First-principles data

Compound, Space group, Case, Functional, Remark, Result
HfZr2S6, P-31m, -, rVV10, without LO-TO splitting, maximum zone-center phonon frequency (no LO-TO splitting) 315 cm⁻¹
ordered Zr0.5Ti0.5Te2, P2/m, (100)-plane biaxial strain: +2.4%, rVV10, without LO-TO splitting, maximum zone-center phonon frequency (no LO-TO splitting) 218 cm⁻¹
TaZnGe2, P4/nmm, -, r2SCAN+SOC, -, mean atomic volume 16.1 Å3/atom
Sr2TeH2, I4/mmm, -, r²SCAN, -, static dielectric constant ε0 12.3
2H-SnS2, P-3m1, -4.5% biaxial strain in the (0001) plane, r2SCAN+D3(BJ), -, strain perpendicular to the (0001) plane 2.994 %
AuCu6Zn, P4/mmm, same cell size and shape as NiCu6Zn, LDA (VWN), -, DOS within ~0.2 eV of EF 0.251 states/eV per atom
MgIn2GeN4, I-42m, -, OFR2, -, average electron effective mass 0.11 m_0
CoPt8, I4/mmm, -, PET-OMat-S (machine-learned potential), -, softest optical mode frequency at q = 0 (negative if unstable) 86.03 cm⁻¹
Cu2MnSiSe4, Fmm2, -, PBEsol, -, calculated density 5.202 g/cc; ⟨dNN⟩ 2.351 Å; unit cell dimension a 7.882 Å; unit-cell parameter b 7.886 Å; cell parameter along the c axis 10.80 Å; avg. NN distance at the Mn site (4 neighbors) 2.499 Å
α-Pt2Si, -, -, r2SCAN+rVV10, -, calculated band gap Eg 0.00 eV
BiSbO4, I4_1/a, -, HISS, -, calculated minimum direct band gap 4.715 eV; harmonic average of the effective mass of holes over crystal directions 1.391 m_0
ordered In1.25Ga0.25Al0.5O3, P1, -, PBEsol, -, mean atomic volume 11.5 Å3/atom
CsKPbF6, P3m1, -, vdW-DF-C09, doubtful, harmonic average of the effective mass of holes over crystal directions 4.359 m_0
ordered Ta0.5Nb0.5W0.5Mo0.5, F-43m, -, PBEsol, -, heat of formation -0.11 eV per atom
Ba2MgInAu4Zn4, C2/m, -, vdW-DF3-opt1, -, DOS within ~0.4 eV of EF 0.440 states/eV per atom
YSc2Al2N5, I4/mmm, -, r²SCAN, -, calculated minimum direct band gap 0.364 eV